Computed values

At the one-shot HSE06 on r2SCAN+rVV10 orbitals and geometries level, a substrate-free Hf₀.₅Zr₀.₅O₂ film with a thickness of 3 cation layers, cut parallel to the (001) plane of the polar Pca21 crystal (polar axis c, Hf and Zr in alternate planes, with 1 × (OH⁻ added on the positive face and H⁺ added on the negative face) per 26 Å² cell) (remark: this method missed its lab check; sensitive to the arrangement of H; the k-mesh can miss a band edge) shows a bulk-referenced ionization potential of the positively polarized surface of 7.71 eV and an ionisation energy from the bulk band edge (polarisation's negative face) of 7.99 eV. At the HSE06 on r2SCAN+rVV10 geometries level, a free-standing (100) slab of antipolar orthorhombic (Pbca) HfO₂ with 6 cation layers (indexed on a 10.0 × 5.2 × 5.0 Å cell, with 1 × (O added as a peroxide) on each face per 26 Å² cell) (remark: this method missed its lab check; the k-mesh can miss a band edge) shows an ionization energy from the bulk VBM averaged over both surfaces of 8.71 eV. At the r2SCAN+rVV10 level, an m-ZrO₂ (1̄11) slab in vacuum (P21/c, 5 cation layers) (with 2 × (O replaced by NH) on each face per 44 Å² cell) (remark: not checked against measurements; sensitive to the arrangement of H; the k-mesh can miss a band edge) shows an ionization energy averaged over both surfaces of 5.59 eV, a mean of the top- and bottom-surface EAs of 1.81 eV and a calculated Eg (counting any surface states) of 3.79 eV.